Simulation summary

| compound | case | functional | remark | reaction barrier referenced to the separately adsorbed reactants [eV] |
|---|---|---|---|---|
| reaction Rh(hfac)(CO)2* + O* → Rh(CF3C(O)CC(CF3)O)(CO)2* + OH* on Rh(211) precovered with 5.6 O per nm² | 1.78 nm² cell, hfac: hexafluoroacetylacetonate | optB88-vdW//rev-vdW-DF2 | the same calculation in rev-vdW-DF2 missed its lab check on clean surfaces' barriers; the layer rearranges into a higher form than its reference, and a lower one may exist | 2.15 |